First-principles data

## Y9Hf10N20 [No. 164], substrate: Si(111)
r2SCAN results
strain ε at the optimal simple lattice match with Si(111): 15.0 %
misfit strain for the best symmetry-preserving match to Si(111): 0.4 %
ε_misfit for the best simple lattice match to Si(111) without symmetry breaking: 15.0 %
minimum coincidence cell area A_min on Si(111) (misfit ≤ 2%): 39 Å²